scalar-relativistic r²SCAN run on C + Ir system (two neutral atoms in free space), energetically most favorable electronic state identified finished: gap from the lowest to the next electron configuration found with the atoms 0.2 Å apart = 0.13 eV, gap from the lowest to the next electron configuration found with the atoms 0.25 Å apart = 0.17 eV, gap from the lowest to the next electron configuration found with the atoms 0.3 Å apart = 0.56 eV, gap from the lowest to the next electron configuration found with the atoms 0.6 Å apart = 0.29 eV, gap from the lowest to the next electron configuration found with the atoms 1.4 Å apart = 0.86 eV
scalar-relativistic r²SCAN run on Mn + Cs system (two neutral atoms in free space), energetically most favorable electronic state identified finished: gap from the lowest to the next electron configuration found with the atoms 1.2 Å apart = 0.34 eV, gap from the lowest to the next electron configuration found with the atoms 1.3 Å apart = 0.10 eV, gap from the lowest to the next electron configuration found with the atoms 1.4 Å apart = 0.01 eV, gap from the lowest to the next electron configuration found with the atoms 1.5 Å apart = 0.18 eV, gap from the lowest to the next electron configuration found with the atoms 1.6 Å apart = 0.30 eV, gap from the lowest to the next electron configuration found with the atoms 1.8 Å apart = 0.01 eV